{"compound": "anatase TiO2(001) surface hydroxylated with 4.7 singly coordinated (terminal) OH per nm²", "system": "reaction O-H* + O-TiBr3* → (O)2TiBr2* + HBr (later ligand exchange; following O-H* + TiBr4 → O-TiBr3* + HBr; the grafted Ti is bonded to one O and one OH of the surface), lateral cell area of 1.28 nm²", "method": "r²SCAN+rVV10", "remark": "not checked against measurements", "reaction energy including product desorption [eV]": 0.49, "reaction energy with products still adsorbed [eV]": 0.20, "energy required to desorb the gaseous product [eV]": 0.29}
{"compound": "the transition state of the gas-phase protolysis SiCl(CH3)2(NH2) + NH3 → SiCl(CH3)(NH2)2 + CH4", "system": "singlet path", "method": "ωB97X-D3(BJ)", "imaginary frequency ν‡ (absolute value) [1/cm]": 1432, "Si···H separation in the additional bonding contact between the reactants [angstrom]": 1.89, "Si-H Mayer bond order (extra bond between the reactants)": 0.15, "net Hirshfeld charge on the first reactant moiety [e]": -0.19}
{"compound": "corundum (alumina)", "system": "N_O-Zr_Al, minimum-energy configuration at every charge state", "method": "HSE06 hybrid DFT", "remark": "not checked against measurements", "minimum principal component of the elastic dipole tensor for q = 0 (positive = expansive) [eV]": 16.5, "second-largest principal component of the elastic dipole tensor for charge state 0 (positive if the defect expands the lattice) [eV]": 20.9, "P1 in the 0 charge state (elastic dipole principal values ordered P1 ≥ P2 ≥ P3, positive for dilatation of the crystal) [eV]": 21.6}
{"compound": "NH3(ads) → NH2(ads) + H(ads) on Me-amd-precovered (2.5 nm⁻²) Rh(111)", "system": "1.57 nm² cell, Me-amd: N,N'-dimethylacetamidinate", "method": "rev-vdW-DF2", "remark": "this method missed its lab check on clean surfaces' barriers; the clean surface's cell may differ in width", "ΔETS relative to the clean surface (gas-phase reference for both) [eV]": 0.18}
{"compound": "amorphous TiSi2O6", "system": "one H2O molecule, at one cell's lowest site, centred 2.28 Å from the nearest atom of the undisturbed glass, closest contact H to O 1.63 Å, at rest", "method": "r²SCAN+rVV10", "remark": "a learned potential made the glass; bonds of the glass change", "net molecular charge (Bader) [e]": 0.05, "internuclear distance of the longest bond in the molecule [angstrom]": 0.996, "maximum atomic displacement of the glass [angstrom]": 0.33, "glass strain energy [eV]": 0.46}
{"compound": "Ge on Si's site near the interface of pseudomorphic Si0.5Ge0.5 on Si(001)", "system": "0.7 Å into the Si from interface 1, at a site bonded to 1 Ge + 3 Si, Fermi level at the VBM of Si0.5Ge0.5, against Ge and Si", "method": "r2SCAN meta-GGA", "remark": "one site in one model; not checked against measurements", "E_form(q = 0) [eV]": 0.03}
{"compound": "BiSbTe3", "space_group": "P2/m, monoclinic", "system": "point defect Gd_Sb, ordered alloy", "method": "HSE06 hybrid DFT", "dNN(Gd–Te) at q = 0 [angstrom]": 3.11, "off-center distance of the Gd dopant, charge state 0 [angstrom]": 0.10}
{"compound": "a-InZnO (In:Zn = 2:1)", "system": "O atom (bonded to 4 In; 3.77 Å from the defect) at an O vacancy (charge +2; the missing O was bonded to 3 In; nearest metals In at 2.1 Å, In at 2.5 Å, In at 2.8 Å, Zn at 3.0 Å and Zn at 3.3 Å)", "method": "HSE06 on r²SCAN geometries", "remark": "such values missed their lab check; a learned potential made the glass; includes a lasting rearrangement of the glass", "C_Q (e²qQ/h) of ¹⁷O [MHz]": 3.45}
{"compound": "CdS:Cl (wurtzite, P63mc) with Cl_S on 6.25% of the S sublattice, 1.2×10²¹ cm⁻³", "system": "periodic impurity array (q = 0), undoped r2SCAN+rVV10 latt. params., w/o SOC", "method": "TASK on r²SCAN geometries", "remark": "not checked against measurements", "Fermi level position with respect to the conduction band edge (EF − Ec) [eV]": 1.167}
{"compound": "a-GaZnO (Ga:Zn = 1:5)", "system": "O atom (bonded to 4 Zn; 2.85 Å from the defect) at an O vacancy holding one H (charge +1; as H on metal; the missing O was bonded to 1 Ga and 3 Zn; nearest metals Zn at 1.9 Å, Ga at 2.0 Å, Zn at 2.0 Å, Zn at 2.4 Å and Zn at 3.1 Å)", "method": "r2SCAN meta-GGA", "remark": "not checked against measurements; a learned potential made the glass; without the cell's charged background, about 0.2 eV higher per unit of positive charge; with the core hole its sign may differ", "ΔEB(O 1s, initial state) with respect to the pristine-film O average [eV]": -0.05, "initial-state chemical shift of the O 1s XPS binding energy from the same atom's defect-free value [eV]": -0.16}
{"compound": "gas-phase insertion SiH(N(CH3)2)3 + SiCl2 → CH3N(CH3)Si(N(CH3)2)(SiHCl2)N(CH3)CH3", "method": "ωB97M-V//ωB97X-D3(BJ)", "quantum tunnelling correction factor at 100 °C from the Eckart model for the highest transition state": 1, "quantum tunnelling correction factor at 200 °C from the Eckart model for the highest transition state": 1, "quantum tunnelling correction factor at 300 °C from the Eckart model for the highest transition state": 1, "quantum tunnelling correction factor at 400 °C from the Eckart model for the highest transition state": 1}
{"compound": "HF* → F* + H* step on Al-terminated Al3Ta(110) carrying a preadsorbed fluorine density of 17.2 per nm²", "system": "lateral cell area: 1.4 nm²", "method": "optB88-vdW//rev-vdW-DF2", "remark": "not checked against measurements; the surface itself rearranges; the layer rearranges into a lower form than its reference; the layer has a lower arrangement that the search missed; may include a further rebuilding of the surface; the layer is metastable", "reaction energy at infinite separation of the adsorbed species [eV]": -1.10}
{"compound": "SiO2(101) (α-cristobalite) with a surface F density of 4.9 nm⁻²", "system": "one impact of a neutral 25 eV Ar atom, vertical incidence, aimed 0.1 Å from the highest Si, line passing 0.72 Å from an F at z = +1.3 Å and 0.10 Å from an Si at z = −0.1 Å (z up from the top), slab 0 K, depth below the host's top atom, negative above", "method": "r²SCAN molecular dynamics", "remark": "one trajectory, not a mean", "E_kin,slab(t = 1.2 fs) [eV]": 0.00, "E_kin,slab(t = 7.1 fs) [eV]": 0.00, "E_kin,slab(t = 13 fs) [eV]": 0.06, "E_kin,slab(t = 20.4 fs) [eV]": 3.91, "E_kin,slab(t = 30.8 fs) [eV]": 13.05, "E_kin,slab(t = 44.4 fs) [eV]": 12.11}
{"compound": "AlMo3", "space_group": "Pm-3n, cubic", "system": "point defect Y_Al", "method": "r2SCAN meta-GGA", "remark": "not checked against measurements", "dissolution energy of Y with elemental bulk Y and Al as reference states [eV]": 3.94}
{"compound": "the gas-phase protolysis TaI5 + HBr → TaBrI4 + HI", "method": "PW6B95-D3(BJ)//ωB97X-D3(BJ)", "remark": "the same calculation in ωB97M-V missed its lab check on transition metals' reaction enthalpies", "enthalpy change of the reaction at 298 K [kJ mol⁻¹]": -10.6}
{"compound": "the reaction W(CO)6(g) + 18 HCHO(g) → W(s) + 6 C2H6(g) + 12 CO2(g)", "method": "CCSD(T) with measured sublimation enthalpies", "heat of reaction at 298 K (ΔH) [eV]": -23.57}
{"compound": "tetragonal strontium titanate", "system": "Na_Sr-Sc_Ti, charge -1, spin 1/2, about C1 symmetry, nucleus: O with 2 Ti at 1.90 to 2.08 Å and 2 Sr at 2.64 to 2.67 Å, 2.6 Å from the atom with the most spin", "method": "r²SCAN on HSE06 geometries", "remark": "this charge is never the stable one; some of the distortion may be the host's own; in a test radical the isotropic part was over 25% off the all-electron value", "¹⁷O isotropic hyperfine coupling constant [MHz]": -20.9, "A_dip(¹⁷O) (A∥ = A_iso + 2A_dip) [MHz]": -20.7}
{"compound": "CH3CH(CH3)OH* dissociating to CH3CH(CH2)OH* + H* on Ru(0001) at 1.9 chd/nm²", "system": "1.59 nm² cell, chd: 1,3-cyclohexadiene", "method": "harmonic transition-state theory on RPBE//rev-vdW-DF2", "remark": "may be too fast, as any rise to the separated fragments isn't counted; the reactant is unbound in this method, so this means little", "log10 of the rate constant of the forward reaction in s⁻¹ at 200 °C": 2.1, "log10 of the rate constant of the forward reaction in s⁻¹ at 300 °C": 3.9, "log10 of the rate constant of the forward reaction in s⁻¹ at 400 °C": 5.1}
{"compound": "gaseous Ir(CO)(PF3)", "system": "name: carbonyl(trifluorophosphine)iridium", "method": "binary-encounter-Bethe (BEB) theory on G0W0 levels//ωB97X-D3(BJ)", "remark": "not checked against measurements", "kiz (Maxwellian, Te = 2 eV) [m³/s]": 7.5e-16, "kiz (Maxwellian, Te = 3 eV) [m³/s]": 4.7e-15, "kiz (Maxwellian, Te = 5 eV) [m³/s]": 2.5e-14, "kiz (Maxwellian, Te = 10 eV) [m³/s]": 1.1e-13}
{"compound": "SiO2 on Si0.5Ge0.5(001) with the in-plane lattice parameter of the Si0.5Ge0.5 fixed to that of Si", "system": "Si dangling bond (backed by two Si and one Ge, a centre of the Pb family) near the interface, 0.9 Å into the Si0.5Ge0.5 from interface 1, total charge 0, reaction: Si-H + H2O → Si-OH + H2", "method": "r2SCAN meta-GGA", "remark": "one path at one site in one model; the reactants have a lower arrangement; not checked against measurements", "Ea (forward) [eV]": 1.38, "reaction energy ΔEr (EFS − EIS) [eV]": -0.47}
{"compound": "zinc-blende InAs", "space_group": "F-43m", "system": "interstitial Zn, charge +2", "method": "DFT (PBEsol)", "remark": "the host's gap nearly or wholly closes in this functional", "minimum principal value of the onsite force-constant tensor Φii of the zinc atom [eV/Å²]": 2.8, "on-site force constant of Zn along the intermediate principal axis [eV/Å²]": 3.3, "largest eigenvalue of the on-site force-constant matrix of Zn [eV/Å²]": 3.3}
{"compound": "NH-terminated TiN(111) (1 ML of NH on the sites of the next N layer)", "system": "surface Ti atom (bonded to 3 N, and to F of the adsorbate; 0.7 Å above the adsorbate-free surface's top heavy atom) beside adsorbed atomic F, at a coverage of 1.08/nm²", "method": "RPBE ΔSCF on r²SCAN+rVV10 geometries", "remark": "its lab check passed, but had no case like this; an idealized termination; a bond of the surface opens", "Ti 2p3/2 core-level shift with respect to the substrate line [eV]": 0.98}
{"compound": "the gas-phase abstraction Rh(EtCp)(CO)2 + O → Rh(cyclo[C(CH2CH2)CHCHCHCH])(CO)2 + OH", "method": "ωB97X-D3(BJ)", "Hirshfeld partial charge on the Rh atom of the first product [e]": 0.21, "O-H bond length in the second product (bond formed by the reaction) [angstrom]": 0.98, "O–H Mayer bond order in the second product (new bond)": 0.99, "Hirshfeld charge on O in the second product [e]": -0.17}
{"compound": "Zr(NMe2)4 adsorbed on Ge(100)-(2×1), with one OH and one H on each dimer, and every OH on the same side of the row", "system": "coverage 0.78 per nm², intact", "method": "RPBE-D3//r²SCAN+rVV10", "remark": "not checked against measurements; at best metastable, as a reacted form is lower in r2SCAN+rVV10", "Ead (negative values indicate attraction to the surface) [eV]": -1.14}
{"compound": "clean Ta(110)", "system": "C atom (bonded to H and 2 O, and to Ta of the surface) of intact adsorbed HCOOH, at a coverage of 0.81/nm²", "method": "RPBE ΔSCF on r²SCAN+rVV10 geometries", "BE(C 1s) relative to the Fermi edge with single-line experimental calibration [eV]": 286.94}
{"compound": "clean Ag(111)", "system": "ordered monolayer of the thiol C7H8S (R-SH → RS* + ½ H2, R = benzyl), 1-molecule cell, 3.47 molecules/nm²", "method": "rev-vdW-DF2", "remark": "this kind of calculation missed its lab check; without the metal adatoms that real thiolates bind; such changes were mostly too negative", "work function change upon coating [eV]": -0.89}
{"compound": "niobium-doped α-Ga2O3 (R-3c), 6.25% Ga-site substitution, 2.6×10²¹ cm⁻³", "system": "non-SOC calculation, ordered array of neutral impurities, host at its undoped r2SCAN lattice constants", "method": "HSE06 on r²SCAN geometries", "remark": "not checked against measurements", "calculated mean energy of the majority-spin in-gap impurity band above the valence band maximum [eV]": 4.22, "calculated bottom of the majority-spin impurity band in the band gap, measured from the valence band maximum [eV]": 4.18, "calculated top of the majority-spin in-gap impurity band relative to the VBM [eV]": 4.26, "occupancy of the majority-spin in-gap impurity band [%]": 100, "Nb character of the majority-spin in-gap impurity band [%]": 80, "percentage of the dopant-induced majority-spin band in the gap residing on the atoms next to niobium [%]": 11}
{"compound": "hafnium carbide (HfC)", "space_group": "Fm-3m, cubic", "system": "point defect Mg_i", "method": "r2SCAN meta-GGA", "remark": "not checked against measurements", "dissolution energy of Mg, referenced to bulk Mg [eV]": 7.69}
{"compound": "beta-silicon nitride", "system": "Hf_Si-O_N, charge -3, on the N site with 3 Si at 1.73 to 1.74 Å, atom: O with 1 Si at 1.65 Å and 1 Hf at 1.99 Å, part of the defect", "method": "HSE06 ΔSCF on r²SCAN geometries", "remark": "such values missed their lab check", "O 1s BE shift referenced to the oxygen-on-nitrogen defect with charge +1 [eV]": -6.01}
{"compound": "non-crystalline In–Ga–Zn oxide with [In]:[Ga]:[Zn] = 3:2:1", "system": "Ga atom (bonded to 5 O; 3.81 Å from the defect) at interstitial H (charge -1; as H on metal; nearest metals Zn at 1.7 Å, In at 1.8 Å, In at 2.6 Å, In at 3.3 Å and Ga at 3.7 Å)", "method": "r2SCAN meta-GGA", "remark": "not checked against measurements; a learned potential made the glass; usually not the lowest form at this charge; without the cell's charged background, about 0.2 eV higher per unit of positive charge; with the core hole its sign may differ", "ΔEB(Ga 1s, initial state) with respect to the pristine-film Ga average [eV]": -0.30, "initial-state chemical shift of the Ga 1s XPS binding energy from the same atom's defect-free value [eV]": 0.00}
{"compound": "aluminum arsenide (AlAs)", "system": "point defect O_As, M_tot = 0 μ_B at q = +1, M_tot = 1 μ_B at q = 0", "method": "HSE06 hybrid DFT", "remark": "such values missed their lab check", "luminescence band width at 0 K for capture of an electron by the defect with charge +1 [eV]": 0.13, "free-to-bound emission linewidth at 0 K (hole capture in charge state 0) [eV]": 0.26}
{"compound": "reaction SiH2I2* → SiH2I* + I* on Si-terminated TaSi2(10-12) precovered with 3.9 N(CH3)2 per nm²", "system": "lateral cell area: 1.53 nm²", "method": "r²SCAN+rVV10//rev-vdW-DF2", "remark": "not checked against measurements; an adsorbed state may be short-lived; it may split as it lands; the surface itself rearranges; the layer rearranges into a higher form than its reference, and a lower one may exist", "reaction energy at infinite separation of the adsorbed species [eV]": -0.86}